{"formula": "amorphous Ga-Zn oxide (Ga:Zn = 1:1)", "case": "O atom (bonded to 2 Ga and 2 Zn at 1.86 to 2.28 Å), defect-free, quenched sample 5", "xc": "DFT (r2SCAN)", "remark": "such values missed their lab check; a learned potential made the glass; the sign means little, as η is near 1", "nuclear quadrupole coupling constant C_Q of ¹⁷O [MHz]": 3.59, "quadrupolar asymmetry parameter ηQ": 0.93}
{"formula": "the reaction Al(CH3)2Cl* → Al(CH3)2* + Cl* on Al/Ru-terminated RuAl(110)", "xc": "r2SCAN+rVV10//rev-vdW-DF2", "remark": "this method puts whole depositions too far uphill; the slab's lower magnetic state isn't used", "reaction energy with each species adsorbed separately [eV]": -0.10}
{"formula": "amorphous InGaZnO₄ surface with 6.9 OH groups per nm²", "case": "band of the Mo-O stretch of O bonded to Mo (one mode per cell) at the reacting site after the step O-MoO2Cl* + H2O → O-MoO2(OH)* + HCl (earlier: MoO2Cl2 binds at O-H and loses Cl as HCl), 1.2 nm² per periodic cell", "xc": "DFT (PBEsol)", "remark": "not checked against measurements; one small patch, and a learned potential made the glass; the product may have lower forms", "IR intensity per cell from the dynamic dipole normal to the surface [km/mol]": 35}
{"formula": "a shorted capacitor of tetragonal (P4mm) BaTiO3 (001) between VO2-ended SrVO3(001) electrodes", "case": "17 cation planes thick, ending in BaO, cubic perovskite SrVO3 strained to fit the film, abrupt single-domain model", "xc": "PBEsol in Quantum ESPRESSO on r2SCAN+rVV10 geometries", "remark": "not checked against measurements; carriers spilled into the film in r2SCAN+rVV10, so barriers and fields reflect a pinned band edge, not the interface", "out-of-plane electric field Ez inside the film (negative if antiparallel to P) [MV/cm]": -1.7}
{"formula": "α-quartz SiO2", "sg": "P3221", "case": "N on O's site next to Zr on Si's site, in its lowest form at each charge", "xc": "DD-r2SCAN", "remark": "the pair may not be bound; the supercell may bias an open shell's anisotropy; not checked against measurements", "strain derivative of the formation energy in charge state 0 under tensile biaxial strain in the (001) plane [meV/%]": -108, "dE_f/dε for uniaxial stress ∥ [100] (ε > 0 in tension, q = 0, min. over orientations) [meV/%]": -87, "maximum ∂E_form/∂ε over orientations, uniaxial tension along [100] with lateral relaxation, charge state 0 [meV/%]": 27}
{"formula": "adsorbate-free Pt(111)", "case": "O atom (bonded to H and C; donating an H bond to O) of intact adsorbed hexafluoroacetylacetone (enol), areal coverage of 0.94 per square nanometer", "xc": "r2SCAN on r2SCAN+rVV10 geometries", "atoms-in-molecules (AIM) charge on O in the ground state [e]": -1.19, "Bader charge on O in the core-hole state, including the charge of the hole [e]": -0.77, "Bader electrons gained by the adsorbate upon core-hole creation (overestimates the charge transfer)": 0.69}
{"formula": "bare GaN(10-10)", "case": "C atom (bonded to H and 2 C, and to Ga of the surface) of intact adsorbed acetylacetone (enol), coverage 1.01 per nm²", "xc": "r2SCAN on r2SCAN+rVV10 geometries", "remark": "at best metastable, as a reacted form is lower", "atoms-in-molecules (AIM) charge on C in the ground state [e]": -0.28, "Bader charge on C in the core-hole state, including the charge of the hole [e]": -1.21, "Bader electrons gained by the adsorbate upon core-hole creation (overestimates the charge transfer)": 0.37}
{"formula": "single WSe₂ sheet", "case": "one impact of a neutral 50 eV Ar atom, 0° incidence, aimed 0.1 Å from the midpoint of the widest opening between the uppermost atoms, line of flight 1.81 Å from a top-layer Se atom and 1.94 Å from a second top-layer Se atom, T_slab = 0 K, at the force maximum on the projectile", "xc": "DFT (r2SCAN)", "remark": "not checked against measurements; one trajectory, not a mean", "potential energy change ΔE_pot from the resting slab and far-off projectile [eV]": 14.94}
{"formula": "reaction Sc(N(CH3)2)3* → Sc(CH3NCH2)(N(CH3)2)2* + H* on Sc/Si-terminated ScSi(010) (axes c < a < b)", "xc": "optB88-vdW//rev-vdW-DF2", "remark": "this method puts whole depositions too far uphill", "reaction energy with each species adsorbed separately [eV]": -0.59}
{"formula": "a-InGaZnO (In:Ga:Zn = 5:1:3)", "case": "O atom (bonded to 3 In and 1 Zn; to 2 In and 1 Zn without the defect; 2.77 Å from the defect) at an O vacancy holding one H (charge +1; as H on metal; the missing O was bonded to 2 In and 2 Zn; nearest metals In at 1.9 Å, Zn at 2.0 Å, Zn at 2.4 Å, In at 2.6 Å and Ga at 3.5 Å)", "xc": "DFT (r2SCAN)", "remark": "such values missed their lab check; a learned potential made the glass", "nuclear quadrupole coupling constant C_Q of ¹⁷O [MHz]": 1.96, "quadrupolar asymmetry parameter ηQ": 0.10}
{"formula": "hydroxylated cubic bixbyite In₂O₃(111) (3.4 bridging OH/nm²)", "case": "surface O atom (bonded to H and In, and to Mg of the adsorbate; 0.7 Å above the adsorbate-free surface's top heavy atom) beside the adsorbed product of the step O-H* + MgCp2 → O-Mg(C5H5)* + CpH, areal coverage of 0.56 per square nanometer", "xc": "r2SCAN ΔSCF on r2SCAN+rVV10 geometries", "remark": "its lab check passed, but had no case like this; the product may have lower forms", "O 1s BE (vs. E_vac of the adsorbate-free surface, one-point calibration to experiment) [eV]": 535.82, "O 1s core-level shift with respect to the substrate line [eV]": 1.95, "initial-state part of BE(O 1s) − BE(substrate O 1s) [eV]": 0.35, "final-state contribution to the O 1s core-level shift relative to the substrate peak [eV]": 1.60}
{"formula": "sinoite (Si₂N₂O)", "case": "scandium atom occupying a silicon lattice site, charge -1, atom: Si with 1 O at 1.59 Å and 3 N at 1.73 Å, 3.2 Å from the defect", "xc": "r2SCAN ΔSCF", "remark": "such values missed their lab check; the frozen core may make Si's shifts 10 to 20% too large", "Si 2p core-level binding energy shift from the defect-free crystal [eV]": -1.13, "initial-state Si 2p binding-energy shift with respect to the pristine crystal [eV]": -1.08, "final-state contribution to the Si 2p core-level shift relative to the perfect crystal [eV]": -0.05}
{"formula": "H-terminated InN(0001)-(2×2) with N adatoms", "case": "reaction NH2(g) + H* → NH3(g) (abstraction by a radical) at a surface N adatom, in-plane supercell area 1.30 nm²", "xc": "rev-vdW-DF2//r2SCAN+rVV10", "remark": "not checked against measurements", "energy of the separated products relative to the separated reactants [eV]": -0.20, "energy of reaction from isolated reactants to adsorbed products, before any product desorbs [eV]": -0.87, "energy needed to release the adsorbed product into the gas phase [eV]": 0.66}
{"formula": "Sb at the Cu/TiN coincidence phase boundary with (111) planes facing each other and N-terminated TiN", "case": "0.66 nm² of interface per solute atom, surface cell ratio 4:3, relative rotation 30°, residual TiN strain -2.4% / -2.4%", "xc": "DFT (r2SCAN)", "remark": "not checked against measurements; an idealized interface, with no sites tried inside the TiN", "E_seg,FS (solute, bulk Cu substitutional site to Cu fracture surface, negative if bound) [eV]": -1.94}
{"formula": "an extra Mn atom in amorphous Si3N4", "case": "charge +2, Fermi level at mid-gap, mean over cells' lowest sites", "xc": "PBEsol on r2SCAN geometries", "remark": "not checked against measurements; a learned potential made the glass; the guest binds to a flaw of the glass in some cells; the glass settled further in some cells", "solution energy with respect to elemental bulk Mn [eV]": 1.42, "solution energy with a gas-phase Mn atom as reference [eV]": -3.13}
{"formula": "beta-Si₃N₄", "case": "pair made of a hydrogen interstitial defect and an aluminum atom occupying a silicon lattice site, net magnetization 0 μB (q = 0), 1 μB (q = -1), metastable geometry for q = 0", "xc": "DD-r2SCAN", "remark": "one charge is never the lowest (negative U)", "configuration coordinate displacement ΔQ for the 0/-1 transition [amu^½ Å]": 1.90, "largest atomic displacement between the 0 and -1 charge states [Å]": 1.11}